Computed values

amorphous SiO2 with 4.1 OH/nm², reaction O-H* + O-GeI3* → (O)2GeI2* + HI (later ligand exchange; following O-H* + GeI4 → O-GeI3* + HI; the grafted Ge is bonded to one O of the surface), 1.45 nm² cell / RPBE//r2SCAN+rVV10 (remark: r2SCAN+rVV10 missed its lab check on barriers; one patch of a glass that a learned potential made) / activation energy: 1.56 eV / barrier for the back reaction of the adsorbed products: 0.53 eV